Crystal, Symmetry, Case, Method, Result
Sr12Co10O27, P1, -, r2SCAN meta-GGA, E_form -2.21 eV/atom
LiSrSb, Pnma, "temperature: 300, doping: 20", a constant relaxation time in r2SCAN with spin-orbit coupling, Seebeck coefficient at 300 K and an electron concentration of 10²⁰ cm⁻³ in the constant relaxation time approximation -118 μV K⁻¹; constant-relaxation-time thermoelectric power for 10²⁰ holes/cm³ at 300 K 72 μV K⁻¹
SrIr2O6, P-31m, -, r2SCAN meta-GGA, modulus of rigidity 41 GPa; modulus of elasticity in tension 109 GPa
LaY7Pd40Sn8, I4/mmm, -, r2SCAN meta-GGA, theoretical band gap 0.00 eV